Computed values

Compound & Space group & System & Functional & Remark & Result \\
\hline
WMoN₂ & P3m1, no. 156 & (112̄0) facet, t_film = 8.7 Å & DFT (PBE) & - & density of states within about 0.2 eV of the Fermi energy 0.561 states/eV per atom \\
Cu₂InAl₃ & Fmm2, no. 42 & (110) facet, t_film = 6.5 Å & DFT (PBE) & - & electron work function 4.21 eV \\
W₂S₃Se & C2/m, no. 12 & free-standing 2D crystal, 1-layer slab & PBE0@PBE & doubtful & ionisation energy 5.91 eV \\
BaFe₂PbO₆ & P4/mmm, no. 123 & - & DFT (PBEsol) & - & density of states within about 0.4 eV of the Fermi energy 0.301 states/eV per atom; spin polarization near the Fermi level -6.92 %; maximum site-projected spin moment 2.905 Bohr magnetons \\
HfGeO₄ (hafnium germanate) & Cmmm, no. 65 & (100) facet, t_film = 13.1 Å & PET-OMat-S (machine-learned potential) & - & surface energy γ 0.80 J/m² \\
Zn₂PI & R3m, no. 160 & free-standing 2D crystal, number of layers: 3 & HSE06@PBE & doubtful & ionisation energy 5.00 eV \\
GeSiC & C2/m, no. 12 & (010) facet, t_film = 3.4 Å & DFT-LDA & doubtful & electron work function 3.98 eV \\
Mn₃Sn & P6₃/mmc, no. 194 & (0001) facet, t_film = 6.5 Å & DFT (PBE) & - & electron work function 4.27 eV \\